formula	case	method	remark	result
bare Pd(111) substrate	ordered monolayer of the thiol C8H18S (R-SH → RS* + ½ H2, R = octyl), molecular coverage 3.81 nm⁻², 1 per periodic cell	rev-vdW-DF2	this kind of calculation missed its lab check; r2SCAN+rVV10's magnetism here may be an artefact; such changes were mostly too negative	work function change upon coating -1.61 eV
bare Pt(111)	ordered monolayer of the phosphonic acid C11H25O3P (R-PO(OH)2 → RPO3H* + ½ H2, R = undecyl), 4.28 molecules per nm², 2 per cell	rev-vdW-DF2	this kind of calculation missed its lab check; such changes were mostly too negative	work function change upon coating -1.88 eV
clean TiN(100)	ordered monolayer of the phosphonic acid C11H25O4P (R-PO(OH)2 → RPO3H* + ½ H2, R = 11-hydroxyundecyl), molecular coverage 3.2 nm⁻², 2 per periodic cell	rev-vdW-DF2	this kind of calculation missed its lab check; such changes were mostly too negative	work function change upon coating 0.95 eV
hydroxylated (-111) surface of monoclinic ZrO2, with 4.5 bridging OH per square nanometre	ordered monolayer of the silanetriol C18H40O3Si (O-H* + R-Si(OH)3 → O-Si(OH)2R* + H2O, R = octadecyl), molecular coverage 4.51 nm⁻², 2 per periodic cell	BEEF-vdW on rev-vdW-DF2 geometries	this kind of calculation missed its lab check; such changes were mostly too negative; the silanes aren't cross-linked; includes a rearrangement of the surface	change in work function after coating, taken as the vacuum-level step with band bending neglected 0.78 eV
bare Mo(110)	ordered monolayer of the carboxylic acid C11H5F17O2 (R-COOH → RCOO* + ½ H2, R = 1H,1H,2H,2H-perfluorodecyl), 2.86 molecules per nm², 1 per cell	optB88-vdW on rev-vdW-DF2 geometries	this kind of calculation missed its lab check; such changes were mostly too negative; noisy by about 0.05 eV; a carboxylate has bent over, and binds through its carbon too	work function change upon coating 0.24 eV
bare wurtzite ZnO(10-10)	ordered monolayer of the carboxylic acid C11H5F17O2 (R-COOH → RCOO* + H*, R = 1H,1H,2H,2H-perfluorodecyl, H* on a surface anion), 1.99 molecules per nm², 1 per cell	BEEF-vdW on rev-vdW-DF2 geometries	this kind of calculation missed its lab check; such changes were mostly too negative	change in work function after coating, taken as the vacuum-level step with band bending neglected -0.29 eV
bare Cu(110) substrate	ordered monolayer of the amine C18H39N (R-NH2 → RNH2*, R = octadecyl), molecular coverage 5.58 nm⁻², 1 per periodic cell	r2SCAN+rVV10 on rev-vdW-DF2 geometries	this kind of calculation missed its lab check; such changes were mostly too negative; a thicker slab binds a little more weakly	work function change upon coating -2.76 eV
bare Ru(0001)	ordered monolayer of the carboxylic acid C19H38O2 (R-COOH → RCOO* + ½ H2, R = octadecyl), 4.54 molecules per nm², 2 per cell	optB88-vdW on rev-vdW-DF2 geometries	this kind of calculation missed its lab check; such changes were mostly too negative; noisy by about 0.05 eV	work function change upon coating -1.59 eV
bare Ir(111) substrate	ordered monolayer of the phosphonic acid C11H23O3P (R-PO(OH)2 → RPO3H* + ½ H2, R = undec-10-enyl), molecular coverage 5.24 nm⁻², 1 per periodic cell	BEEF-vdW on rev-vdW-DF2 geometries	this kind of calculation missed its lab check; such changes were mostly too negative	work function change upon coating -2.15 eV
bare hexagonal La2O3(0001)	ordered monolayer of the sulfonic acid C6H6O3S (R-SO3H → RSO3* + H*, R = phenyl, H* on a surface anion), 4.99 molecules per nm², 2 per cell	rev-vdW-DF2	this kind of calculation missed its lab check; such changes were mostly too negative; includes a rearrangement of the surface	change in work function after coating, taken as the vacuum-level step with band bending neglected -1.36 eV
bare rutile SnO2(110)	ordered monolayer of the thiol C7H8S (R-SH → RS* + H*, R = benzyl, H* on a surface anion), 3.11 molecules per nm², 2 per cell	r2SCAN+rVV10 on rev-vdW-DF2 geometries	this kind of calculation missed its lab check; sensitive to the slab's thickness; such changes were mostly too negative	change in work function after coating, taken as the vacuum-level step with band bending neglected -1.31 eV
bare Rh(111) substrate	ordered monolayer of the phosphonic acid C12H27O3P (R-PO(OH)2 → RPO3H* + ½ H2, R = dodecyl), molecular coverage 4.6 nm⁻², 2 per periodic cell	optB88-vdW on rev-vdW-DF2 geometries	this kind of calculation missed its lab check; such changes were mostly too negative; noisy by about 0.05 eV	work function change upon coating -1.50 eV
bare Ni(111) substrate	ordered monolayer of the alkyne C12H5F17 (R-C≡CH → RCC* + ½ H2, R = 1H,1H,2H,2H-perfluorodecyl), molecular coverage 3.21 nm⁻², 1 per periodic cell	r2SCAN+rVV10 on rev-vdW-DF2 geometries	this kind of calculation missed its lab check; such changes were mostly too negative	work function change upon coating 0.11 eV
bare Ta(110) substrate	ordered monolayer of the carboxylic acid C12H24O3 (R-COOH → RCOO* + ½ H2, R = 11-hydroxyundecyl), molecular coverage 5.21 nm⁻², 2 per periodic cell	BEEF-vdW on rev-vdW-DF2 geometries	this kind of calculation missed its lab check; such changes were mostly too negative; a carboxylate has bent over, and binds through its carbon too	work function change upon coating -0.63 eV
clean AlN(10-10)	ordered monolayer of the phosphonic acid C10H6F17O3P (R-PO(OH)2 → RPO3H* + H*, R = 1H,1H,2H,2H-perfluorodecyl, H* on a surface anion), molecular coverage 2.16 nm⁻², 1 per periodic cell	rev-vdW-DF2	this kind of calculation missed its lab check; such changes were mostly too negative; protons moved, so the layer isn't quite the equation's product	change in work function after coating, taken as the vacuum-level step with band bending neglected 1.35 eV
bare rutile GeO2(110)	ordered monolayer of the carboxylic acid C11H5F17O2 (R-COOH → RCOO* + H*, R = 1H,1H,2H,2H-perfluorodecyl, H* on a surface anion), 2.8 molecules per nm², 1 per cell	r2SCAN+rVV10 on rev-vdW-DF2 geometries	this kind of calculation missed its lab check; sensitive to the slab's thickness; such changes were mostly too negative	change in work function after coating, taken as the vacuum-level step with band bending neglected -1.25 eV
bare TiC(100)	ordered monolayer of the phosphonic acid C4H11O3P (R-PO(OH)2 → RPO3H* + ½ H2, R = butyl), 3.06 molecules per nm², 2 per cell	optB88-vdW on rev-vdW-DF2 geometries	this kind of calculation missed its lab check; such changes were mostly too negative; noisy by about 0.05 eV	work function change upon coating -0.12 eV
bare Al(111) substrate	ordered monolayer of the amine C12H27N (R-NH2 → RNH2*, R = dodecyl), molecular coverage 4.84 nm⁻², 1 per periodic cell	rev-vdW-DF2	this kind of calculation missed its lab check; such changes were mostly too negative; a thicker slab binds a little more weakly; its size may be too small, as electrons can leak through the layer	work function change upon coating -2.65 eV
bare Ag(111) substrate	ordered monolayer of C6H6O (R-OH → RO* + ½ H2, R = phenyl), molecular coverage 3.97 nm⁻², 2 per periodic cell	optB88-vdW on rev-vdW-DF2 geometries	this kind of calculation missed its lab check; such changes were mostly too negative; noisy by about 0.05 eV	work function change upon coating -0.03 eV
bare Nb(110) substrate	ordered monolayer of the thiol C12H26S (R-SH → RS* + ½ H2, R = dodecyl), molecular coverage 4.34 nm⁻², 1 per periodic cell	r2SCAN+rVV10 on rev-vdW-DF2 geometries	this kind of calculation missed its lab check; such changes were mostly too negative	work function change upon coating -2.28 eV
adsorbate-free α-Al2O3(1-102)	ordered monolayer of the phosphonic acid C12H27O3P (R-PO(OH)2 → RPO3H* + H*, R = dodecyl, H* on a surface anion), molecular coverage 2.74 nm⁻², 2 per periodic cell	r2SCAN+rVV10 on rev-vdW-DF2 geometries	this kind of calculation missed its lab check; such changes were mostly too negative; protons moved, so the layer isn't quite the equation's product	change in work function after coating, taken as the vacuum-level step with band bending neglected -0.16 eV
bare tetragonal SrTiO3(001), TiO2-ended	ordered monolayer of the phosphonic acid C8H19O3P (R-PO(OH)2 → RPO3H* + H*, R = octyl, H* on a surface anion), molecular coverage 3.3 nm⁻², 1 per periodic cell	r2SCAN+rVV10 on rev-vdW-DF2 geometries	this kind of calculation missed its lab check; such changes were mostly too negative	change in work function after coating, taken as the vacuum-level step with band bending neglected -0.84 eV
clean GaN(10-10)	ordered monolayer of the thiol C6HF5S (R-SH → RS* + H*, R = pentafluorophenyl, H* on a surface anion), molecular coverage 3.04 nm⁻², 1 per periodic cell	BEEF-vdW on rev-vdW-DF2 geometries	this kind of calculation missed its lab check; such changes were mostly too negative	change in work function after coating, taken as the vacuum-level step with band bending neglected 0.58 eV
bare Re(0001) substrate	ordered monolayer of the phosphonic acid C10H6F17O3P (R-PO(OH)2 → RPO3H* + ½ H2, R = 1H,1H,2H,2H-perfluorodecyl), molecular coverage 3.81 nm⁻², 1 per periodic cell	r2SCAN+rVV10 on rev-vdW-DF2 geometries	this kind of calculation missed its lab check; such changes were mostly too negative	work function change upon coating -0.53 eV
uncoated rutile-phase TiO2(110)	ordered monolayer of the carboxylic acid C7HF5O2 (R-COOH → RCOO* + H*, R = pentafluorophenyl, H* on a surface anion), molecular coverage 3.49 nm⁻², 2 per periodic cell	rev-vdW-DF2	this kind of calculation missed its lab check; sensitive to the slab's thickness; such changes were mostly too negative	change in work function after coating, taken as the vacuum-level step with band bending neglected 0.07 eV
bare WC(0001), ending in W	ordered monolayer of the carboxylic acid C7H6O2 (R-COOH → RCOO* + ½ H2, R = phenyl), molecular coverage 3.9 nm⁻², 2 per periodic cell	r2SCAN+rVV10 on rev-vdW-DF2 geometries	this kind of calculation missed its lab check; such changes were mostly too negative; a carboxylate has bent over, and binds through its carbon too; a ring has leant over, and binds through its carbons	work function change upon coating -1.63 eV
bare β-Mo2N(001)	ordered monolayer of the phosphonic acid C8H19O3P (R-PO(OH)2 → RPO3H* + ½ H2, R = octyl), 3.69 molecules per nm², 2 per cell	rev-vdW-DF2	this kind of calculation missed its lab check; r2SCAN+rVV10's magnetism here may be an artefact; such changes were mostly too negative; protons moved, so the layer isn't quite the equation's product	work function change upon coating -1.19 eV
clean RuO2(110)	ordered monolayer of the alcohol C8H18O (R-OH → RO* + H*, R = octyl, H* on a surface anion), molecular coverage 3.4 nm⁻², 2 per periodic cell	r2SCAN+rVV10 on rev-vdW-DF2 geometries	this kind of calculation missed its lab check; r2SCAN+rVV10's magnetism here may be an artefact; such changes were mostly too negative; without spin, though the layer may be magnetic	work function change upon coating -0.55 eV
(0001)-oriented alpha-quartz SiO2 substrate with 9.7 geminal surface hydroxyls per nm²	ordered monolayer of the silanetriol C11H27NO3Si (O-H* + R-Si(OH)3 → O-Si(OH)2R* + H2O, R = 11-aminoundecyl), molecular coverage 4.87 nm⁻², 1 per periodic cell	BEEF-vdW on rev-vdW-DF2 geometries	this kind of calculation missed its lab check; such changes were mostly too negative; the silanes aren't cross-linked; includes a rearrangement of the surface	change in work function after coating, taken as the vacuum-level step with band bending neglected -1.97 eV
bare Co(0001) substrate	ordered monolayer of the carboxylic acid C7HF5O2 (R-COOH → RCOO* + ½ H2, R = pentafluorophenyl), molecular coverage 2.72 nm⁻², 1 per periodic cell	BEEF-vdW on rev-vdW-DF2 geometries	this kind of calculation missed its lab check; such changes were mostly too negative	work function change upon coating 0.16 eV
bare monoclinic HfO2(001) substrate	ordered monolayer of the phosphonic acid C6H6F9O3P (R-PO(OH)2 → RPO3H* + H*, R = 1H,1H,2H,2H-perfluorohexyl, H* on a surface anion), molecular coverage 2.53 nm⁻², 2 per periodic cell	rev-vdW-DF2	this kind of calculation missed its lab check; such changes were mostly too negative; the surface may rebuild to a lower form; protons moved, so the layer isn't quite the equation's product; includes a rearrangement of the surface	change in work function after coating, taken as the vacuum-level step with band bending neglected -1.11 eV
Ta-terminated (0001) face of θ-TaN	ordered monolayer of the amine C8H19N (R-NH2 → RNH2*, R = octyl), molecular coverage 5.38 nm⁻², 2 per periodic cell	rev-vdW-DF2	this kind of calculation missed its lab check; such changes were mostly too negative	work function change upon coating -3.13 eV